Calculated properties

Formula & System & Method & Remark & Core-level Al 2p3/2 binding-energy shift (relative to the substrate's own line) [eV] \\
\hline
bare α-Al2O3(0001) & surface Al atom (bonded to 3 O, and to Cl of the adsorbate; 0.7 Å above the adsorbate-free surface's top heavy atom; one of 2 alike) beside reacted BCl3 (split into BCl2 (on Al and O) and Cl (on Al)), coverage 0.73 per nm² & PBEsol ΔSCF on r2SCAN+rVV10 geometries & its lab check passed, but had no case like this; other products may be lower & 0.05 \\